Computed values

* In2(O2)F4 in C2/m: HSE06 computed band gap 3.66 eV
* orthorhombic Cu2ZnSiSe4 in Pmn2_1: HSE06 with spin-orbit coupling computed band gap 1.64 eV [experiment: band gap = 2.2 eV (wurtz-stannite, 300 K, indirect)]
* triclinic Na3Ge3TaSi2O14 in P1: r²SCAN computed band gap 4.45 eV
* monoclinic Bi2O2(SO4) in C2/c: HSE06 computed band gap 4.12 eV